DFT results

Ca5Y4Ge10 [Amm2], (001) surface
functional: r2SCAN meta-GGA
surface energy: 0.52 J/m²